First-principles data

Formula, Symmetry, Functional, L* (CIELAB colour), CIE 1976 a* coordinate, "CIELAB b* (+ yellow, − blue)", CIELAB chroma C*
Ba2Cu4Sb3As, P-4m2, r²SCAN, 66, -1, -12, 12
ScZrCuGa, F-43m, r²SCAN, 74, 3, 2, 3
YMg5Pt6, P2/m, r²SCAN, 83, -1, 6, 6
Sc2ZrO, Cmmm, r²SCAN, 76, -1, 2, 2
Nb12PdAl3, Pmmm, r²SCAN, 83, 1, 4, 4
La2MgPd3Ga4, P-4m2, r²SCAN, 79, 2, 6, 6
La2PtCu, P2_1/m, r²SCAN, 74, 2, 9, 9
Au3In2Ge, Cmc2_1, r²SCAN, 92, 0.00, 0.00, 0.00
Pt2NbAl, P4/mmm, r²SCAN, 75, 3, 4, 5
TaPdZn2, P4/mmm, r²SCAN, 76, 3, 10, 11
ZrMnSi, P-62m, r²SCAN, 77, 0.00, 9, 9
Mg2CuIn, Amm2, r²SCAN, 89, 2, -2, 3
CoNi9Ge2, P4/mmm, r²SCAN, 86, 0.00, 4, 4
Ba2AuZn7, P-4m2, r²SCAN, 86, 1, 4, 4
MgTa3S6, P6_322, r²SCAN, 63, 2, -7, 7
Ni3Pt4Si, I4/mmm, r²SCAN, 82, 3, 0.00, 3
LaFeCo2, R-3m, r²SCAN, 78, 1, -1, 2
Au2InGeTe4, I-4, r2SCAN+rVV10, 67, 3, 1, 3
CeMnAl2, Cmcm, r²SCAN, 77, 0.00, 2, 2
Ca2Ag5Al5, Amm2, r²SCAN, 82, 0.00, -1, 1
Ti4Co3Ni, R-3m, r²SCAN, 73, 2, -7, 7
Y3Au2Cd3, P-62m, r²SCAN, 79, 8, 4, 9
La5YAl6, Immm, r²SCAN, 81, 2, -5, 5
Mn2CrGa, P4/mmm, r²SCAN, 74, 4, 4, 6